First-principles data

We ran r2SCAN on the AgGa₃ScTb (101̄2) surface (space group P3m1, No. 156) and found that its surface energy is 1.2 J/m2.

When chalcopyrite AgAlS2 (space group I-42d) is calculated with HSE06, the calculated band gap is 3.1 eV. In experiments on it, the band gap is 3.13 eV (chalcopyrite).